Simulation summary

| Crystal | Space group | Case | expt. | Method | Remark | CBM effective mass [mₑ] |
|---|---|---|---|---|---|---|
| HfAl2SrO6 | Imm2 | +1.6% equibiaxial strain in (001), other strain components zero | - | PBE | - | 1.27 |
| SnO2 | P6_222 | - | SnO2 (P42/mnm): electron mass 0.3 m_e (density-of-states) | r2SCAN | - | 0.36 |
| LaOH | Fddd | under 6 GPa pressure | - | PBE | - | 0.55 |
| GaTlY2O6 | R3 | - | - | PBEsol | - | 0.34 |
| Ge2SeTe | Pmn21 | +2.25% shear strain between [001] and [010] | - | r²SCAN+rVV10 | - | 0.35 |
| NbAlO4 | P-4m2 | under 2 GPa pressure | - | PBE | doubtful | 0.73 |
| Na3Cl2I | P-3m1 | - | - | PBEsol | - | 0.36 |
| Cd4SeTe3 | P3m1 | -1% biaxial strain in the (0001) plane | - | PW91 | - | 0.05 |
| AlGaSc2O6 | Cm | - | - | r2SCAN | - | 0.67 |
| Zr2N2S | P63/mmc | +0.75% shear strain between [1-100] and [11-20] | - | r2SCAN | - | 0.43 |
| InSc5N6 | P2/m | biaxial ε∥ = +2.4%, (001) plane | - | PBEsol | - | 0.27 |
| Cu3ScSe3 | R-3 | under 10 GPa pressure | - | mBJ | - | 0.98 |
| MoAsF | R3m | under uniaxial strain of +2.25% in the [1-100] direction | - | LDA | doubtful | 0.96 |
| Li6F5Br | P2/m | under 2 GPa pressure | - | PBE | - | 0.76 |
| rutile-type NiF2 | - | +1.6% equibiaxial strain in (001), other strain components zero | - | PBE | - | 2.15 |
| GeBi3SbTe7 | P3m1 | - | - | LDA | doubtful: the gap is so narrow that the bands may be inverted | 0.11 |
| PbSbAsO6 | P-31c | - | - | LDA | - | 0.36 |
| InSc4N5 | R-3m | biaxial ε∥ = +1%, (0001) plane | - | r2SCAN | - | 0.42 |
| MoW3Se8 | P-6m2 | under uniaxial strain of +2% in the [11-20] direction | - | rev-vdW-DF2 | doubtful | 0.58 |
| Sn3SiO8 | P3m1 | - | - | revPBE | - | 0.36 |
| AlGaN2 | P3m1 | - | - | PBE | - | 0.23 |
| cubic perovskite TiBaO3 | - | under +3.6% shear between [001] and [110] | unstrained TiBaO3 (phase not stated): electron mass 10 m_e (smallest effective mass, slightly oxygen-deficient) | PBE | - | 0.60 |
| AlInN2 | P-4m2 | - | - | LDA | - | 0.16 |
| ReNbS4 | - | 2D sheet, biaxial strain ε∥ = +0.8% | - | PBEsol | doubtful: the k-points may have missed a band edge, or a crossing of bands | 0.75 |